First-principles data

1. FeCo2Ni(11-20) slab (space group R3m), film 6.2 angstroms in thickness: hybrid DFT (HSE06) calculated energy gap 0.00 eV